CrRh2Se4 (C2/m): theory against experiment

Resistivity at 300 K: measured: 1000 μΩ cm (Cr3S4 type, 298 K) | calculated: PBEsol 160 μΩ cm